{"formula": "Ta2W4Mo3", "sg": "P4/nmm", "case": "dilute Cu solute", "xc": "DFT-PBEsol", "heat of solution of Cu [eV]": 1.69, "heat of solution of Cu at saturation [eV]": 1.69, "change of volume by one atom of Cu [Å³]": -4.6, "excess of the heat at saturation over that from the element [eV]": 0.00}
{"formula": "orthorhombic BaF2", "sg": "Pnma", "case": "(011) surface", "xc": "DFT-r2SCAN", "surface energy [J/m²]": 0.5, "experiment": "BaF2 (fluorite, Fm-3m): surface energy 0.28 J/m² (controlled cleavage)"}
{"formula": "Co4Sc3Cr2V3O16", "sg": "P21, no. 4", "case": "(100) surface", "xc": "the study of adsorption in HSE06 (starting from r2SCAN's structures)", "adsorption energy of CO by HSE06 [eV]": -1.26}
{"formula": "Ti3VGa4", "sg": "Pmma, no. 51", "xc": "DFT-r2SCAN", "energy of formation [eV per atom]": -0.5}
{"formula": "Ba3AuO4", "sg": "Cmmm, no. 65", "xc": "r2SCAN+rVV10", "remark": "with spin-orbit coupling", "energy above competing phases [meV/atom]": 62}
{"formula": "Sc2TaSn2N2", "sg": "P-6m2, no. 187", "xc": "DFT-r2SCAN", "energy of formation [eV per atom]": -1.1}
{"formula": "TlDyS2", "sg": "R-3m, no. 166", "xc": "r2SCAN+rVV10", "energy of formation [eV per atom]": -1.7}
{"formula": "Sr4CuAsS3", "sg": "P63/mmc, no. 194", "xc": "DFT-r2SCAN", "net moment [μB per atom]": 0.0}
{"formula": "Ba2Pt4CuSb3", "sg": "C2, no. 5", "xc": "DFT-r2SCAN", "net moment [μB per atom]": 0.0}
{"formula": "InGaO3", "sg": "Pna21, no. 33", "xc": "DFT-r2SCAN", "net moment [μB per atom]": 0.0}
{"formula": "Ta5Au4C3", "sg": "P-3m1, no. 164", "xc": "DFT-r2SCAN", "volume [Å³ per atom]": 15}
{"formula": "Ta4MoC5", "sg": "P63/mmc, no. 194", "xc": "DFT-r2SCAN", "bulk modulus [GPa]": 341}
{"formula": "Ga3AlO6", "sg": "R-3, no. 148", "xc": "DFT-HSE06", "volume [Å³ per atom]": 9}
{"formula": "Eu2CBi", "sg": "Cc", "xc": "r2SCAN+rVV10", "shear modulus [GPa]": 23, "Young's modulus [GPa]": 57}
{"formula": "BaLaTi4As4O2", "sg": "P4/mmm, no. 123", "xc": "DFT-r2SCAN", "density [g/cm³]": 5.83, "energy above competing phases [meV/atom]": 61, "cohesive energy [eV/atom]": 5.29, "states at Fermi level [per eV per atom]": 0.52}
{"formula": "Ba3As2S6", "sg": "R3c, no. 161", "xc": "DFT-HSE06", "calculated least direct gap [eV]": 3.07}
{"formula": "CsAsS6", "sg": "Pmn21, no. 31", "xc": "r2SCAN+rVV10", "shear modulus [GPa]": 4.8, "Young's modulus [GPa]": 12.7}
{"formula": "Ni4AlSi3", "sg": "R3", "case": "(11-23) surface, slab: large", "xc": "BEEF-vdW, on RPBE's structures", "adsorption energy of Cl by BEEF-vdW [eV]": -1.33, "adsorption energy of OH by BEEF-vdW [eV]": -0.98, "adsorption energy of Cl less that of OH by BEEF-vdW [eV]": -0.35}
{"formula": "LaC6N9", "sg": "Cmcm, no. 63", "case": "(010) surface", "xc": "DFT-r2SCAN", "ionization potential [eV]": 7.0}
{"formula": "Sr2CuSiI", "sg": "P63/mmc, no. 194", "xc": "r2SCAN+rVV10", "volume [Å³ per atom]": 29}
{"formula": "chalcopyrite GaAlAs2", "sg": "I-42d, no. 122", "xc": "HSE06 with spin-orbit coupling", "band gap with spin-orbit coupling in HSE06 [eV]": 1.91, "split-off energy of the valence edge in HSE06 [eV]": 0.344, "spin splitting at the valence edge in HSE06 [meV]": 0.000, "linear coefficient of the valence edge's spin splitting in HSE06 [eV Å]": 0.00, "share of Rashba's pattern in the valence edge's spins in HSE06 [%]": 0.00, "spin splitting at the conduction edge in HSE06 [meV]": 0.000}
{"formula": "Nd2Ni12P7", "sg": "P-6, no. 174", "xc": "DFT-r2SCAN", "energy of formation [eV per atom]": -0.8}
{"formula": "ThMo4Ge2", "sg": "Pnnm", "xc": "DFT-r2SCAN", "energy of formation [eV per atom]": -0.3}
{"formula": "Y5O4", "sg": "P63/mmc, no. 194", "xc": "DFT-r2SCAN", "density [g/cm³]": 4.55, "energy above competing phases [meV/atom]": 79, "cohesive energy [eV/atom]": 6.34, "states at Fermi level [per eV per atom]": 0.15}